DFT results

Calculations on rutile-type ZrO2 (P42/mnm) with HSE06+BSE yield a refractive index at 589 nm with excitons of 2.303. Measurements on ZrO2 (phase not stated) find a refractive index of 2.13. With HSE06+BSE, we obtain for Ba$_{3}$SrMg$_{2}$Si$_{4}$O$_{14}$ (Cm, No. 8) a refractive index at 589 nm with excitons of 1.751. Calculations on Li$_{2}$MgBr$_{4}$ (Cmmm, No. 65) (uniaxial [010] strain of +0.8%) with HSE06+BSE yield a refractive index at 589 nm with excitons of 2.025. With HSE06+BSE, we obtain for Y$_{4}$In$_{3}$GaO$_{12}$ (P-1, No. 2) a refractive index at 589 nm with excitons of 2.166. Calculations on Rb$_{2}$MgCl$_{2}$Br$_{2}$ (I4/mmm, No. 139) with HSE06+BSE yield a refractive index at 589 nm with excitons of 1.856. With HSE06+BSE, we obtain for La3Ga5SnO14 (P321) a refractive index at 589 nm with excitons of 1.984. Calculations on GaLuO$_{3}$ (Cmcm, No. 63) with HSE06+BSE yield a refractive index at 589 nm with excitons of 2.096. Calculations on Ga$_{2}$AlB$_{2}$N$_{5}$ (R3m, No. 160) with HSE06+BSE yield a refractive index at 589 nm with excitons of 2.312. Calculations on ilmenite-type zinc metasilicate ((10-10) plane strained biaxially by +2%, remaining dimensions unchanged) with HSE06+BSE yield a refractive index at 589 nm with excitons of 1.954. Experimentally, unstrained ZnSiO3 (amorphous) has a refractive index of 1.65 (at 589 nm). Calculations on CdSbO$_{2}$F (P2$_{1}$/m, No. 11) (uniaxial [010] strain of +2%) with HSE06+BSE yield a refractive index at 589 nm with excitons of 2.216. With G0W0+BSE, we obtain for CdZn$_{3}$S$_{3}$Se (Cm, No. 8) a refractive index at 589 nm with excitons of 2.551. With HSE06+BSE, we obtain for LuS$_{2}$ (C2/m, No. 12) a refractive index at 589 nm with excitons of 2.796. Calculations on Y$_{3}$ScO$_{6}$ (R-3, No. 148) (uniaxial [0001] strain of +3%) with HSE06+BSE yield a refractive index at 589 nm with excitons of 2.059. Calculations on wolframite-type GaTaO4 (P2/c) (+3% biaxial strain in the (001) plane) with HSE06+BSE yield a refractive index at 589 nm with excitons of 2.265. Calculations on SrHfPb$_{2}$O$_{6}$ (F-43m, No. 216) with HSE06+BSE yield a refractive index at 589 nm with excitons of 2.388. Calculations on Al$_{6}$Se$_{5}$S (P3m1, No. 156) ((0001) in-plane biaxial strain of +1.5%) with HSE06+BSE yield a refractive index at 589 nm with excitons of 2.831. Calculations on kyanite (Al2SiO5) (P-1) (-2.4% biaxial strain in the (100) plane) with HSE06+BSE yield a refractive index at 589 nm with excitons of 1.748. Measurements on unstrained Al2SiO5 (kyanite, P-1) find a refractive index of 1.71 (at 589 nm, birefringent). Calculations on BaCa$_{2}$MgSi$_{2}$O$_{8}$ (P-3m1, No. 164) with HSE06+BSE yield a refractive index at 589 nm with excitons of 1.873. With HSE06+BSE, we obtain for SrHOI (C2/m, No. 12) a refractive index at 589 nm with excitons of 2.010. Calculations on rock-salt barium sulfide ((111) plane strained biaxially by +2.4%, remaining dimensions unchanged) with G0W0+BSE yield a refractive index at 589 nm with excitons of 2.226. In experiments on unstrained BaS (B1, rock salt, Fm-3m), the refractive index is 2.155 (at 589 nm). Calculations on RbH2I (Pmmn) with HSE06+BSE yield a refractive index at 589 nm with excitons of 1.857. With HSE06+BSE, we obtain for Ga$_{2}$Si$_{2}$O$_{7}$ (C2/m, No. 12) (-3.6% strain along [001], no Poisson relaxation) a refractive index at 589 nm with excitons of 1.847. Calculations on 9R-barium germanate with HSE06+BSE yield a refractive index at 589 nm with excitons of 2.010. In experiments on BaGeO3 (hexagonal), the refractive index is 1.726 (at 589 nm, greatest principal value). With HSE06+BSE, we obtain for double perovskite MgLa$_{2}$GeO$_{6}$ ((0001) plane strained biaxially by -3%, remaining dimensions unchanged) a refractive index at 589 nm with excitons of 2.140. With HSE06+BSE, we obtain for pyrite-type SiO2 (Pa-3) a refractive index at 589 nm with excitons of 1.898. Experiment gives SiO2 (quartz, P3121) a refractive index of 1.553 (at 589.3 nm, 293 K). With G0W0+BSE, we obtain for ZnIn$_{2}$GeO$_{6}$ (R3, No. 146) (uniaxial [0001] strain of -0.8%) a refractive index at 589 nm with excitons of 2.105. Calculations on cubic ScPb2TaO6 (Fm-3m) with HSE06+BSE yield a refractive index at 589 nm with excitons of 2.771. Measurements on ScPb2TaO6 (perovskite) find a refractive index of 2.443 (single crystal, at 700 nm, prism critical angle). Calculations on ScGa2BN4 (R3m) with HSE06+BSE yield a refractive index at 589 nm with excitons of 2.513. With HSE06+BSE, we obtain for LiBaCa$_{3}$B$_{3}$N$_{6}$ (R-3m, No. 166) a refractive index at 589 nm with excitons of 2.186.